Calculated properties

According to r²SCAN, CoBe2Al4 in Cmcm has a crystallographic density D$_{x}$ of 3.52 g/cc, an E$_{coh}$ of 3.96 eV per atom and a density of states at the Fermi level of 0.223 per eV per atom. According to r²SCAN, AlTi$_{2}$O in P6$_{3}$/mmc, No. 194 has a B$_{0}$ of 168 GPa. According to r²SCAN, KMgH3 in Cmcm has a net spin moment of 0.00 μB per atom. According to r²SCAN+U, Tl2TiO3 in Pnma has a crystallographic density D$_{x}$ of 7.18 g/cc and an energy above the convex hull of competing phases of -46 meV per atom. According to HSE, Zn2(SeO3)F2 in Pnma has a calculated band gap of 6.08 eV. According to r²SCAN, MgCa$_{2}$SiF$_{2}$ in P6$_{3}$/mmc, No. 194 has a net spin moment of 0.00 μB per atom. According to G0W0@r²SCAN, NaNO2 in Imm2 (gap: G0W0) has a calculated minimum direct G0W0 band gap without excitonic effects of 7.23 eV. At the r²SCAN level, SrTa2O6 in Pnma shows a crystallographic density D$_{x}$ of 7.64 g/cc, an energy above the convex hull of competing phases of -30 meV per atom and an E$_{coh}$ of 7.16 eV per atom. At the r²SCAN level, Sn$_{2}$OIF in Ama2, No. 40 shows a net spin moment of 0.00 μB per atom. According to r²SCAN, Pb4Al6O12Te in I-43m (remark: with spin-orbit coupling) has an energy above the convex hull of competing phases of 48 meV per atom. According to r²SCAN, NiMn$_{3}$Nb$_{2}$ in P6$_{3}$/mmc, No. 194 has a B$_{0}$ of 134 GPa. At the r²SCAN level, Zr3Sn5O16 in Cmmm (temperature: 300) shows a r2SCAN Boltzmann-transport lattice thermal conductivity κ$_{l}$ along the best-conducting direction at 300 K of 36.47 W/mK, a mean κ$_{lat}$ at 300 K with no phonon–isotope scattering (r2SCAN phonon BTE) of 26.35 W/mK, a τ$_{4ph}$⁻¹/τ$_{tot}$⁻¹ for heat-carrying modes (r2SCAN-BTE, T = 300 K) of 3.8 %, a Λ$_{50}$ at 300 K (phonon BTE, r2SCAN) of 63.1 nm, a lattice thermal conductivity along the a axis at 300 K from the Boltzmann transport equation with r2SCAN of 20.52 W/mK and a b-axis κ$_{l}$ at T = 300 K obtained by solving the BTE with the r²SCAN functional of 19.62 W/mK. According to AMSET without the carriers' screening of phonons (r²SCAN's bands fitted to HSE06's, with spin-orbit coupling), orthorhombic ZnAs (temperature: 900, bands: hse06, carriers: holes, doping: 19) has an AMSET thermopower at 900 K for 10¹⁹ cm⁻³ hole doping of 369 μV K⁻¹, a p-type PF_max (AMSET, 900 K) of 32.7 μW/(cm K²), a p-type PF_max (AMSET, best axis, 900 K) of 41.0 μW/(cm K²), a best-to-worst-axis S²σ ratio at 900 K from AMSET, at the hole concentration that maximises the best-axis S²σ of 1.7 and a maximum p-type thermoelectric figure of merit at 900 K (assumed κ$_{L}$) of 1.40. According to r²SCAN, the IrPt$_{4}$Se$_{4}$ (001) surface in P2$_{1}$/c, No. 14 has a vacuum work function of 5.31 eV. According to r²SCAN, ZnB4N4 in P-3m1 has a crystallographic density D$_{x}$ of 2.97 g/cc, an energy above the convex hull of competing phases of 13 meV per atom, an E$_{coh}$ of 6.26 eV per atom and a density of states at the Fermi level of 0.03 per eV per atom. According to GGA-PBEsol, the Ru$_{2}$TiSc (212) surface in P4/mmm, No. 123 has a vacuum work function of 3.81 eV. At the r²SCAN+U level, CrFeRb$_{4}$O$_{8}$ in P2$_{1}$/m, No. 11 (remark: the magnetic order is undecided) shows a net spin moment of 0.14 μB per atom. At the r²SCAN level, MgGa2SiAs4 in I-42m shows a B$_{0}$ of 69 GPa. According to r²SCAN, epsilon-VO$_{5}$P in Cc, No. 9 has a static dielectric constant κ of 12.2. According to r²SCAN+rVV10, Sr2PrY2As4Br in R-3m has a B$_{0}$ of 56 GPa. At the r²SCAN level, Mn$_{2}$CoN$_{3}$ in Imm2, No. 44 shows a ΔH$_{f}$ of -0.32 eV per atom. At the r²SCAN+rVV10 level, PtPbSe$_{3}$ in Pnma, No. 62 (temperature: 300) shows a c-axis κ$_{lat}$ at 300 K from first-principles Boltzmann transport (r²SCAN) of 0.75 W/mK. According to r²SCAN, CuBS$_{2}$ in Pna2$_{1}$, No. 33 has a ΔH$_{f}$ of -0.44 eV per atom. At the GGA-PBEsol level, the Re$_{2}$Sr$_{2}$O$_{9}$ (211) surface in P4/nmm, No. 129 (remark: perhaps lowered by a distortion) shows an E$_{surf}$ of 0.40 J m-2.